Simulation summary

r2SCAN gives an O atom (bonded to 2 In and 1 Ga; 2.83 Å from the defect) at an O vacancy holding two H (charge 0; as two H on metals; the missing O was bonded to 1 In, 1 Ga and 1 Zn; nearest metals Ga at 1.8 Å, Zn at 2.2 Å, In at 2.3 Å, Zn at 2.8 Å and Ga at 3.6 Å) in amorphous InGaZnO4 (a-InGaZnO4) (remark: not checked against measurements; a learned potential made the glass; includes a lasting rearrangement of the glass; with the core hole its sign may differ) an initial-state contribution to the O 1s binding energy shift from the average over O atoms in the defect-free film of 0.41 eV and a defect-induced initial-state shift in the O 1s binding energy of the same atom of -0.02 eV.
transition-state theory on rev-vdW-DF2//r²SCAN+rVV10 gives the reaction N-H* + AlCl3 → N-AlCl2* + HCl (first ligand exchange) on (101) face of low cristobalite (SiO2) carrying 4.9 NH2 per nm² (1.63 nm² cell) (remark: r2SCAN+rVV10 missed its lab check on barriers; a higher saddle may lie on the way; the products lie above the transition state; the surface is metastable, as it has a lower form) a log10 of the rate constant in s⁻¹ from the adsorbed state at 100 °C of -2.3, a log10 of the rate constant in s⁻¹ from the adsorbed state at 200 °C of 0.7, a log10 of the rate constant in s⁻¹ from the adsorbed state at 300 °C of 2.6 and a log10 of the rate constant in s⁻¹ from the adsorbed state at 400 °C of 3.9.